Calculated properties

| compound | symmetry | case | theory | result |
|---|---|---|---|---|
| Mg₂Sn₂P₃Sb | C2, no. 5 | - | DFT-PBEsol | computed minimum direct energy gap 0.779 eV |
| Ag₇Zr₆F₃₁ | R3̄, no. 148 | - | DFT-HSE06 | computed minimum direct energy gap 4.938 eV |
| arsenic pentachloride | C2/m, no. 12 | at 1 GPa | r²SCANh | computed minimum direct energy gap 2.256 eV |
| Li₇TaO₆ | R3, no. 146 | - | DSH | computed minimum direct energy gap 8.011 eV; optical transition energy (median) 13.10 eV |
| Cs₂Cu₂ZrTe₄ | C222, no. 21 | -0.75% biaxial strain in the (001) plane | revM11 | computed minimum direct energy gap 6.776 eV |
| CaSn2Te3 | P-3m1 | +1% biaxial strain in the (0001) plane | BEEF-vdW | computed minimum direct energy gap 0.748 eV |
| Na₂PtS₂ | Immm, no. 71 | -1.6% uniaxial strain along [010] | DFT-HSE06 | computed minimum direct energy gap 2.721 eV; hole effective mass (harmonic mean over directions) 1.030 m₀; ΔE vs. the undeformed cell 1.460 meV/atom; uniaxial stress σ (positive in tension) -1.302 GPa |
| chlorine | Cmce, no. 64 | at 3 GPa | DD-PBE0 | computed minimum direct energy gap 4.923 eV |
| Ag3NbS3Te | R3m | - | DFT-HSE06 | computed minimum direct energy gap 2.736 eV |
| ZrTi₂GeO₈ | Cm, no. 8 | - | HSEsol | computed minimum direct energy gap 4.446 eV |
| Sn2ZrO4 | P42/mbc | - | B3LYP | computed minimum direct energy gap 3.448 eV; Hill-averaged shear modulus G_H 23.59 GPa; modulus of elasticity (Hill average) 62.15 GPa; elastic stiffness coefficient c11 64.40 GPa; elastic stiffness coefficient c12 54.79 GPa; elastic stiffness coefficient c13 29.99 GPa |
| RbSeO₂F | P2₁/m, no. 11 | -1.6% biaxial strain in the (001) plane | DFT-HSE06 | computed minimum direct energy gap 5.194 eV; hole effective mass (harmonic mean over directions) 3.515 m₀; ΔE vs. the undeformed cell 1.890 meV/atom; average in-plane stress (tensile positive) -0.740 GPa |